When InGaF4 in Pnma is calculated with DD-r2SCANH with spin-orbit coupling, the excess of the smallest direct bandgap over the fundamental bandgap at the DD-r2SCANH level is 0.00 eV.